Within PBEsol, magnesium germanium phosphide (MgGeP2) (I-42d, #122) is found to have a heat of formation of -0.29 eV per atom.

HfNbN2 (P-6m2, #187) was studied in PBEsol (remark: doubtful: it includes the strain energy of another functional's geometry), where its heat of formation equals -1.56 eV per atom.